First-principles data

| compound | case | functional | remark | residual electrical resistivity [uOhm cm] |
|---|---|---|---|---|
| amorphous Ni54Al36C10 | melt-quenched, atoms at rest | PBEsol + Kubo-Greenwood | the same calculation in r2SCAN missed its lab check on glasses; some light atoms bonded to each other; not fully relaxed; a learned potential made the glass | 150 |